Calculated properties

Q: What does PBE give for ThSi2-type BaGe<sub>2</sub> (I4<sub>1</sub>/amd) (remark: doubtful: it includes the strain energy of another functional's geometry)?
A: The energy of formation is -0.6 eV/atom.